Calculated properties

| Crystal | Space group | Case | Functional | Remark | Result |
|---|---|---|---|---|---|
| zinc-blende ZnS | - | V_S-Hᵢ complex, lowest-energy structure taken separately for each charge | DD-r2SCAN | not checked against measurements | lowest principal value of the elastic dipole (positive if it expands the crystal) (charge -1, Fermi level at the valence band top) -8.5 eV; middle principal value of the elastic dipole (positive if it expands the crystal) (charge -1, Fermi level at the valence band top) -8.1 eV; highest principal value of the elastic dipole (positive if it expands the crystal) (charge -1, Fermi level at the valence band top) -1.2 eV |
| a-Zn₂SiO₄ | - | reaction Zn-O + H2O → Zn-OH + H-O of one molecule with one Zn-O bond, for one reaction site picked to give a low-energy transition state, where O joining 1 Si and 1 Zn at 145° is displaced from Zn bonded to 5 O, breaking a 1.88 Å bond | r2SCAN on r2SCAN+rVV10 geometries | the same calculation in r2SCAN+rVV10 missed its lab check on reaction energies; a learned potential made the glass; other bonds change too; the search is unsure in glasses with a metal; the molecule falls apart with no barrier; includes a lasting rearrangement of the glass; includes a settling of the glass itself | reaction energy (from the free gas and the empty glass, negative if favourable) -1.03 eV |
| single F-for-O substitution in an amorphous oxide with cation composition In:Ga:Zn = 1:4:1 | - | O site with Ga–O = 1.82 Å, Zn–O = 1.96 Å and In–O = 2.08 Å before defect formation | hybrid DFT (HSE06) | a learned potential made the glass; not checked against measurements; one site in one model | reaction energy of filling the O vacancy (negative if favourable) (from ½F2, charge 0 when empty and +1 when filled, Fermi level at the conduction band minimum) -3.72 eV; reaction energy of filling the O vacancy (negative if favourable) (from ½F2, charge +2 when empty and +1 when filled, Fermi level at the conduction band minimum) -5.43 eV |
| Si(100)-(2×1), with one F on each dimer atom | - | etch step (*Ge)(*Si)SiF2 → the surface without it + SiF2(g) (SiF2 leaving; once the site has reacted with 1 F2; Ge in place of one of the site's Si neighbours), 1.18 nm² cell | r2SCAN+rVV10 | this method missed its lab check on desorption | reaction energy (to the separated products) 3.15 eV; desorption energy of the gaseous product 0.42 eV |
| amorphous SiO2 with 4.1 Si-CH3 per nm² | - | O atom (in a molecule with no bond to the surface; bonded to C) of intact adsorbed benzaldehyde, coverage 0.69 per nm² | r2SCAN ΔSCF on r2SCAN+rVV10 geometries | not checked against measurements; one small patch, and a learned potential made the glass; at best metastable, as a reacted form is lower | core-level O 1s binding-energy shift (relative to O bonded to C in gaseous benzaldehyde) -1.10 eV; initial-state part of the O 1s shift (relative to O bonded to C in gaseous benzaldehyde) -0.13 eV; final-state (screening) part of the O 1s shift (relative to O bonded to C in gaseous benzaldehyde) -0.97 eV |
| aqueous cleavage of the Si-O bond of Si(OH)3-OH by F⁻ with NH4⁺ | - | microsolvated by 3 additional H2O, c(preassociated etchant) = 1 mol/L, associative path | r2SCAN-D4/SMD//B3LYP-D4 | this method missed its lab check | Gibbs energy of the reactant complex relative to the separated reactants (25 °C) 4.9 kJ/mol; Gibbs energy of the first transition state relative to the separated reactants (Si-F forms, 25 °C) 40.6 kJ/mol; Gibbs energy of the intermediate relative to the separated reactants (adduct, 25 °C) 23.4 kJ/mol; Gibbs energy of the second transition state relative to the separated reactants (Si-O breaks and H transfer, 25 °C) 50.3 kJ/mol; Gibbs energy of the product complex relative to the separated reactants (25 °C) 18.0 kJ/mol |
| clean Si(001)-(2×1) with a top layer of Ge | - | reaction BH3(g) → BH2* + H* (dissociative adsorption) at the two atoms of one dimer (bare Ge and bare Ge), cell cross-section 2.36 nm² parallel to the surface | RPBE//r2SCAN+rVV10 | r2SCAN+rVV10 missed its lab check on barriers | activation barrier (from the adsorbed state) 0.17 eV; transition-state energy (relative to the separated reactants) -0.77 eV; reverse barrier 0.12 eV |
| θ-Al₂O₃ | C2/m, no. 12 | V_O, charge +1, spin 1/2, on the O site with 3 Al at a mean 1.83 Å, about Cs symmetry, nucleus: O with 3 Al at 1.76 to 1.84 Å, 3.42 Å from the atom with the most spin, mean of 2 alike | hybrid DFT (HSE06) | this charge is never the stable one | isotropic ¹⁷O hyperfine coupling a -15.8 MHz; axial ¹⁷O hyperfine coupling b (A∥ = a + 2b) -2.76 MHz; quadrupole coupling eQVzz/h of ¹⁷O 4.26 MHz; field-gradient asymmetry η 0.34; net spin on the atom (in its Voronoi cell) 0.025 electrons; net s spin on the atom (in its PAW sphere) 0.002 electrons |
| ZrO₂:Sr (Pca2₁, 3.12% cation-site substitution, 1.56% of O sites vacant for charge balance) | - | (001) epitaxial film, biaxial strain of -3%, alloy modelled by one Zr₃₁SrO₆₃ SQS, spatially uniform switching where the spacer layers turn polar and the polar layers turn into spacers | DFT (LDA) | the same calculation in r2SCAN+rVV10 missed its lab check; real films switch at far lower fields | intrinsic coercive field from the path's steepest slope (forward) 12.1 MV/cm; intrinsic coercive field from the path's steepest slope (backward) 8.9 MV/cm |
| gallium nitride (GaN) | - | Mn_Ga, total spin moment of 3 μB in the +1 charge state and 4 μB in the 0 charge state | DD-r2SCAN | such values missed their lab check | relaxation energy (charge +1, from the geometry of charge 0) 0.57 eV; Huang Rhys factor (charge +1, from the geometry of charge 0) 10; effective phonon energy (charge +1, along the +1/0 configuration coordinate) 49 meV; relaxation energy (charge 0, from the geometry of charge +1) 0.71 eV; Huang Rhys factor (charge 0, from the geometry of charge +1) 13; effective phonon energy (charge 0, along the +1/0 configuration coordinate) 51 meV |
| excess Al atom in non-crystalline SiO₂ | - | charge state q = +1, lowest-energy site per supercell, averaged over supercells | DFT (r2SCAN) | this method missed its lab check; a learned potential made the glass | distance from Al to its nearest atom 1.68 Å |
| intermetallic BaAg₂Sn₂ | I4/mmm, no. 139 | crystal structure from r2SCAN | LAK + Boltzmann transport with a constant mean free path | the same calculation in r2SCAN missed its lab check | apparent carrier density from the size of the mean Hall coefficient at 295 K 12.8 ×10²² cm⁻³; Hall mobility at 295 K per nm of mean free path 0.293 cm²/(V s) |
| elementary step CHOH* + * → COH* + H* on θ-CuAl₂(001) with Al termination | - | - | rev-vdW-DF2 | not checked against measurements | reaction energy (each species adsorbed separately) 1.04 eV |
| amorphous Si3N4 with 4.3 NH2 and 4.3 NH per nm² | - | reaction Mo(CO)6 → MoC6O6(NH2)* (in which the surface's Si-N bond parts, with what it took from the surface in brackets) at a full inhibitor layer of 2,2,6,6-tetramethyl-3,5-heptanedione (enol) (bound by Hthd + NH2* → C11H19O2* + NH3; 1.7 per nm²), less one molecule per cell,, 1.16 nm² cell | r2SCAN+rVV10 | one patch of a glass that a learned potential made; the reference layer relaxed to a lower form; the slab has a lower form | reacting O-Si distance at the transition state 2.21 Å; reacting C-N distance at the transition state 1.49 Å; reacting Si-N distance at the transition state 2.00 Å |
| Ti₂AlC MAX phase | - | - | r2SCAN + Boltzmann transport | this method missed its lab check | phonon-limited resistivity at 373 K (along a) 11.3 μΩ cm; phonon-limited resistivity at 373 K (along c) 43.8 μΩ cm; phonon-limited resistivity at 373 K (averaged over directions) 15.1 μΩ cm |
| amorphous InGaZnO4 | - | In atom (bonded to 5 O; 3.50 Å from the defect) at interstitial H (charge -1; as a hydroxyl; nearest metals Ga at 2.4 Å, Ga at 2.6 Å, Zn at 2.9 Å, In at 2.9 Å and Zn at 3.0 Å) | LAK on r2SCAN geometries | such values missed their lab check, which had only other elements; a learned potential made the glass; it may ionize in a larger cell; metals trap two of the electrons, and in HSE06 such forms are almost never as stable as charge +1; includes a lasting rearrangement of the glass | quadrupole coupling C_Q of ¹¹⁵In 75 MHz |